- alpha-quartz O2Si [P3_221], Ge-N pair (Ge_Si–N_O), net charge +1, spin quantum number 1, approx. C1 local symmetry: hybrid DFT (HSE06) (remark: such values missed their lab check; not corrected for spin contamination) ZFS parameter D (spin-spin only) 51158 MHz, magnitude of the zero-field splitting parameter E (spin-spin contribution only) 293 MHz
- AlN, Al-on-N antisite defect (Al_N), net charge 0, S = 1 spin state, roughly trigonal (C_3v): r2SCAN on HSE06 geometries (remark: such values missed their lab check; not corrected for spin contamination) ZFS parameter D (spin-spin only) 3701 MHz, magnitude of the zero-field splitting parameter E (spin-spin contribution only) 0.00 MHz